Compound	System	Method	Remark	Result
β-Si3N4(0001) with 6.0 OH and 6.0 NH per nm², carrying the product of O-H* + RuCp2 → O-Ru(C5H5)* + CpH	reaction Ru(C5H5)* + H2 → RuH(C5H5)* + H* (with that H on an atom that held the fragment), 1.50 nm² supercell	rev-vdW-DF2//r²SCAN+rVV10	not checked against measurements; a higher saddle may lie on the way; an unconfirmed saddle; the slab has a lower form	E$_{a}$ from the adsorbed state 1.05 eV; transition-state energy relative to the separated reactants 0.55 eV
bare cubic TaN(100), distorted	HfCl4 adsorbed on a full inhibitor layer of butylphosphonic acid (bound by BuPO3H2 → PC4H10O3* + ½ H2; 5.2 per nm²), 1.54 nm² supercell	optB88-vdW//r²SCAN+rVV10	not checked against measurements; includes a change in the slab's buckling; the ideal slab's distortion is peculiar to this cell	molecular ΔE$_{ads}$ (negative for binding) -0.62 eV
methylated amorphous SiO2 (a model of SiOCH), with 2.8 Si-CH3 and 1.4 OH per nm²	(1,3-cyclohexadiene)(methylcyclopentadienyl)iridium adsorbed on a full inhibitor layer of (dimethylamino)trimethylsilane (bound by SiMe3(NMe2) + H* → SiC3H9* + C2H7N; 0.7 per nm²), 1.45 nm² cell	transition-state theory on ωB97M-V//r²SCAN+rVV10	not checked against measurements; one patch of a glass that a learned potential made; the slab may have a lower form; with estimated vibrations	Arrhenius activation energy E$_{a}$,des for desorption of the intact molecule, T = 250 °C 0.64 eV; log10 of the molecular desorption rate constant in s⁻¹ at 150 °C 10.6; log10 of the molecular desorption rate constant in s⁻¹ at 250 °C 12.1; log10 of the molecular desorption rate constant in s⁻¹ at 350 °C 13.0
clean Cu(111)	(2,4-dimethylpentadienyl)(ethylcyclopentadienyl)ruthenium adsorbed on a full inhibitor layer of acetylacetone (enol) (bound by Hacac → C5H7O2* + ½ H2; 2.7 per nm²), in-plane cell area 1.48 nm², pressure of the gas 10 Pa	transition-state theory on optB88-vdW//r²SCAN+rVV10	not checked against measurements; with estimated vibrations	lg θ$_{eq}$ for molecular adsorption at 250 °C, with no reactions considered -8.1
bare Ru(0001)	reaction Rh(acac)3 → C15H20O6Rh* + H* (by C-H scission; Rh(acac)3 = tris(acetylacetonato)rhodium) at a full inhibitor layer of aniline (bound by aniline → C6H6N* + ½ H2; 1.9 per nm²), 1.57 nm² cell, gas at 10 Pa	transition-state theory on rev-vdW-DF2//r²SCAN+rVV10	not checked against measurements; assumes that the H is carried off; with estimated vibrations	log10 of the site-normalized net reaction rate in s⁻¹ at 150 °C, with competing channels neglected -2.6; log10 of the site-normalized net reaction rate in s⁻¹ at 250 °C, with competing channels neglected -3.2; log10 of the site-normalized net reaction rate in s⁻¹ at 350 °C, with competing channels neglected -3.6
a-HfO$_{2}$ with a surface OH coverage of 6.7 per nm²	HfCl4 adsorbed on a full inhibitor layer of dichlorodimethylsilane (bound by SiMe2Cl2 + H* → SiC2H6Cl* + HCl; 3.3 per nm²), 1.19 nm² supercell	optB88-vdW//r²SCAN+rVV10	not checked against measurements; one patch of a glass that a learned potential made	molecular ΔE$_{ads}$ (negative for binding) -0.82 eV
amorphous MoO$_{3}$ with 4.1 OH/nm² (model of the native oxide on Mo)	reaction O-H* + HfCl4 → O-HfCl3* + HCl at a full inhibitor layer of ethanol (bound by EtOH + OH* → C2H5O* + H2O; 3.4 per nm²), 1.46 nm² supercell	ωB97M-V//r²SCAN+rVV10	not checked against measurements; a structure isn't fully relaxed; one patch of a glass that a learned potential made; the separated products may be too high	reaction energy including product desorption, relative to the separated reactants 0.08 eV
hydroxyl-covered wurtzite ZnO(0001) (bridging OH coverage 5.6 nm⁻²)	HfCl4 adsorbed on a full inhibitor layer of aniline (bound by aniline + OH* → C6H6N* + H2O; 4.9 per nm²), less one molecule per cell,, in-plane cell area 1.44 nm², pressure of the gas 10 Pa	transition-state theory on HSE06-D3(BJ)//r²SCAN+rVV10	not checked against measurements; the polar slab has an unscreened field; with estimated vibrations	lg θ$_{eq}$ for molecular adsorption at 250 °C, with no reactions considered -6.6
O-precovered Mo(110) (θ = 0.5 ML, threefold hollows, 2×1 structure)	reaction Hf(NMe2)4 → C8H23HfN4* + H* (by C-H scission, on the surface's metal atoms; Hf(NMe2)4 = tetrakis(dimethylamido)hafnium) at a full inhibitor layer of aniline (bound by aniline → C6H6N* + ½ H2; 3.9 per nm²), in-plane cell area 1.82 nm², pressure of the gas 10 Pa	transition-state theory on rev-vdW-DF2//r²SCAN+rVV10	not checked against measurements; a product has no bond to the surface, and might desorb; the inhibitors move aside, over an unknown barrier; with estimated vibrations	log10(k$_{rev}$/s⁻¹) at 250 °C 7.9
clean TiN(100) surface	reaction [C6H4N3]* + Mo(CO)6 → [C6H4N3]Mo(CO)5* + CO at a full inhibitor layer of benzotriazole (bound by benzotriazole → C6H4N3* + ½ H2; 5.0 per nm²), 1.78 nm² supercell	optB88-vdW//r²SCAN+rVV10	not checked against measurements; from a constrained structure, not a true saddle	transition-state energy relative to the separated reactants 6.15 eV; E$_{a}$ from the adsorbed state 6.65 eV
Si(110), with one H on each top Si atom	reaction Si-H* + MoCl5 → Si-Cl* + MoHCl4, 1.25 nm² cell	rev-vdW-DF2//r²SCAN+rVV10	r2SCAN+rVV10 missed its lab check on barriers	E$_{a}$ from the adsorbed state 0.88 eV; transition-state energy relative to the separated reactants 0.40 eV
amorphous WO3 with 4.1 OH per nm² (a model of tungsten's native oxide), carrying the product of O-H* + Ru(dmpd)2 → O-Ru(dmpd)* + Hdmpd	reaction Ru(dmpd)* + H2 → RuH(dmpd)* + H* (with that H on an atom that held the fragment), 1.46 nm² cell	HSE06-D3(BJ)//r²SCAN+rVV10	not checked against measurements; an unconfirmed saddle; its electronic state is in doubt; one patch of a glass that a learned potential made; the path was followed in a higher electronic state; the precursor's own reaction is doubtful	E$_{a}$ from the adsorbed state 1.68 eV; transition-state energy relative to the separated reactants 1.10 eV
clean W(110)	reaction [C4H9S]* + HfCp2Me2 → Me* + [C4H9S]Hf(C5H5)2Me (HfCp2Me2 = bis(cyclopentadienyl)dimethylhafnium) at a full inhibitor layer of butanethiol (bound by BuSH → C4H9S* + ½ H2; 6.1 per nm²), in-plane cell area 1.48 nm², pressure of the gas 10 Pa	transition-state theory on optB88-vdW//r²SCAN+rVV10	not checked against measurements; from a constrained structure, not a true saddle; with estimated vibrations	activation energy for reaction out of the adsorbed state from the Arrhenius equation at 250 °C 8.72 eV; lg(k/s⁻¹) for the reaction starting from the adsorbed state, 250 °C -74.0; log10 of the reaction probability at 250 °C -87.1
clean Co(0001)	reaction MoO2Cl2 → MoO2Cl2* (between the inhibitors) at a full inhibitor layer of butanal (bound by butanal → C4H7O* + ½ H2; 6.1 per nm²), less one molecule per cell,, in-plane cell area 1.47 nm², pressure of the gas 10 Pa	transition-state theory on optB88-vdW//r²SCAN+rVV10	not checked against measurements; from a constrained structure, not a true saddle; the inhibitors move aside, over an unknown barrier; the product can fall back, so it assumes a further step that takes 1 s; the reference layer relaxed to a lower form; the top may be a constrained point on the way into the layer; with estimated vibrations	log10 of the site-normalized net reaction rate in s⁻¹ at 250 °C, with competing channels neglected -3.3; log10 of the site-normalized net reaction rate in s⁻¹ at 400 °C, with competing channels neglected -3.5; log10 of the site-normalized net reaction rate in s⁻¹ at 550 °C, with competing channels neglected -5.2
clean Pt(111)	reaction Ru(acac)2(CO)2 → Ru(acac)(CO)2* + acac* (Ru(acac)2(CO)2 = bis(acetylacetonato)dicarbonylruthenium), 1.67 nm² supercell	r²SCAN+rVV10	not checked against measurements	E(adsorbed products) − E(separated reactants) -3.08 eV
hydroxylated hexagonal La$_{2}$O$_{3}$(0001) (10.0 OH/nm²)	reaction MoCl5 → MoCl4* + Cl* at a full inhibitor layer of aniline (bound by aniline + OH* → C6H6N* + H2O; 3.3 per nm²), 1.20 nm² supercell	r²SCAN+rVV10	an unconfirmed saddle; other bonds change too; the inhibitors move aside, over an unknown barrier; the slab has a lower form; the surface has many forms, and lower ones may exist	Bader partial charge on the reacting La atom in the transition-state structure 2.11 e; Bader partial charge on the reacting O atom in the transition-state structure -1.31 e; Bader partial charge on the reacting Mo atom in the transition-state structure 1.87 e; Bader partial charge on the reacting Cl atom in the transition-state structure -0.64 e
clean Rh(111)	reaction Hf(NMe2)4 → C8H23HfN4* + H* (by C-H scission; Hf(NMe2)4 = tetrakis(dimethylamido)hafnium) at a full inhibitor layer of (dimethylamino)trimethylsilane (bound by SiMe3(NMe2) → SiC5H14N* + ½ H2; 2.0 per nm²), 0.99 nm² supercell	r²SCAN+rVV10	r2SCAN+rVV10's magnetism here may be an artefact	reacting C-H distance at the transition state 1.60 Å; reacting H-Rh distance at the transition state 1.66 Å; reacting C-Rh distance at the transition state 2.37 Å
native-oxide model for ruthenium consisting of a disordered RuO$_{2}$ layer on Ru(0001) with 3.8 OH per square nanometre	reaction O-H* + Mo(NtBu)2(NMe2)2 → O-Mo(NtBu)(NHtBu)(NMe2)2* (Mo(NtBu)2(NMe2)2 = bis(tert-butylimido)bis(dimethylamido)molybdenum), 1.57 nm² supercell	r²SCAN+rVV10	this method missed its lab check on barriers; a structure isn't fully relaxed; includes a change of the surface's moments; its electronic state is in doubt; one patch of a glass that a learned potential made	E$_{a}$ from the adsorbed state 1.17 eV
amorphous Al2O3 with 7.2 OH per nm²	reaction C10H23Si* + H2 → C10H24Si + H* at a full inhibitor layer of (dimethylamino)dimethyl(octyl)silane (bound by SiMe2(nOct)(NMe2) + H* → SiC10H23* + C2H7N; 2.7 per nm²), 1.11 nm² cell	HSE06-D3(BJ)//r²SCAN+rVV10	r2SCAN+rVV10 missed its lab check on layers' densities and losses; one patch of a glass that a learned potential made; the slab has a lower form	E(adsorbed products) − E(separated reactants) 0.91 eV; reaction energy including product desorption, relative to the separated reactants 2.03 eV; ΔE$_{des}$ (gaseous product) 1.11 eV